{"compound": "MnAu8", "space_group": "I4/mmm, No. 139", "method": "DFT (PBEsol)", "plasma energy (carriers by spin, each) [eV]": 3.7, "states at Fermi level (carriers by spin, each) [per eV per atom]": 0.21, "electron phonon coupling lambda (carriers by spin, each)": 0.31, "transport electron phonon coupling (carriers by spin, each)": 0.31}
{"compound": "CaMg2As2", "space_group": "P-3m1", "method": "HSE06 hybrid DFT", "electronic permittivity": 7.67, "refractive index": 2.77, "birefringence": 0.057, "reflectance below the gap": 0.220, "electronic polarisability [Å³ per formula unit]": 19.2}
{"compound": "Sr3ZnIrO6", "space_group": "C2/c, No. 15", "system": "O 1s core level", "method": "HSE06 hybrid DFT", "binding energy from the valence band top [eV]": 527.86}
{"compound": "BaCaZnP2", "space_group": "Cmc2_1, No. 36", "system": "temp. 300 K", "method": "r2SCAN+rVV10", "median speed (heat carriers along the worst direction) [km/s]": 1.8, "median lifetime (heat carriers along the worst direction) [ps]": 25}